DFT results

[MACE-MPA-0+D3(BJ) (machine-learned potential)] monoclinic Hf2Sn2Se7S (Cm, #8): bulk modulus = 25 GPa
[LDA] orthorhombic TiVSi4 (1 1 0) surface (F222, #22), 4.0 Å slab: work function = 4.2 eV
[PBEsol] NaBiO3 (R-3c): formation energy = -1.1 eV/atom
[LDA] rutile chromium dioxide (1 0 0) surface, 6.6 Å slab (remark: doubtful: it includes the strain energy of another functional's geometry): surface energy = 1.5 J/m2
[rev-vdW-DF2] BaClBr (P4/nmm) (remark: doubtful: it includes the strain energy of another functional's geometry): formation energy = -2.7 eV/atom
[PBEsol] rhombohedral Al2PAs (R3m, #160), N dopant on a P site, on 1 of 7 sublattice sites: substitution energy = -0.3 eV
[LDA] monoclinic Pd2Ni5 (1 0 0) surface (C2/m, #12), 12.5 Å slab: density of states within about 0.2 eV of the Fermi level = 1.776 states/eV per atom, spin polarisation near the Fermi level = -72.24 %, largest spin moment on one atom = 0.743 μB
[PBEsol] rhombohedral Ti2CO (R-3m, #166): density of states within about 0.4 eV of the Fermi level = 0.399 states/eV per atom
[PBEsol] rhombohedral ScGaAl2O6 (R3, #146): theoretical widest gap near the Fermi level = 4.690 eV, theoretical gap between filled and empty levels = 4.690 eV
[r2SCAN] zinc-blende cadmium(II) oxide (1 1 0) surface, 14.2 Å slab: electron affinity = 5.4 eV
[MACE-MPA-0 (machine-learned potential)] trigonal Rb2Hg7 (P-3m1, #164): volume = 34 Å³/atom
[PBEsol] monoclinic CrAlB3 (0 1 0) surface (Cm, #8), 8.8 Å slab (remark: doubtful): density of states within about 0.2 eV of the Fermi level = 0.405 states/eV per atom
[PBE] orthorhombic CaZrSi2 (0 1 0) surface (Amm2, #38), 8.2 Å slab: density of states at the Fermi level = 0.841 states/eV per atom
[LDA] CuAl2-type Zr2Rh, Fe dopant on a Rh site, on 1 of 8 sublattice sites: density of states within about 0.4 eV of the Fermi level = 1.228 states/eV per atom
[RPBE] monoclinic PtPdGeSi (0 0 1) surface (P2_1/m, #11), 18.2 Å slab: work function = 4.3 eV
[PBE] titanium monosilicide, (100)-oriented film, approx. thickness 10 Å, Al instead of the outermost Si: mean distance to the nearest neighbour = 2.491 Å, height between the outermost atoms = 8.373 Å, distance from a replaced site to the nearest atom of the rest of the film = 2.464 Å
[PBEsol] orthorhombic NiCuO4 (Imma, #74), Ga dopant on a Ni site, on 1 of 4 sublattice sites: net spin moment of the cell = 1.468 μB, largest spin moment on one atom = 0.140 μB
[LDA] WMoTe4 (Pmmn) (remark: doubtful): hole mass (harmonic mean over directions) = 1.464 m_e
[PBE] CsGaS2-mC16 (0 0 1) surface, 5.5 Å slab: surface energy = 0.3 J/m2
[PBEsol] orthorhombic ZrPtSi2 (Pmn2_1, #31): volume = 15 Å³/atom
[PBE] trigonal Sc2AlN3 (10-10) surface (P-3m1, #164), 5.4 Å slab: theoretical band gap = 1.9 eV
[PET-OMAD-S (machine-learned potential)] InGa4AlSb6 (P3m1), Si substituting for Ga (site 4 of 4), 1 in 12: substitution energy = 0.8 eV
[r2SCAN] SrRuO3 (Pnma): density of states within about 0.4 eV of the Fermi level = 0.290 states/eV per atom, spin polarisation near the Fermi level = -89.26 %
[PBEsol] cubic cesium hexachloropalladate(IV) (Fm-3m, #225): lattice constant a = 10.16 Å, density = 3.701 g/cm³, mean distance to the nearest neighbour = 2.607 Å, mean distance from Cs to its 12 nearest neighbours = 3.600 Å; vs experimental value: a = 10.16 Å (K2PtCl6 type)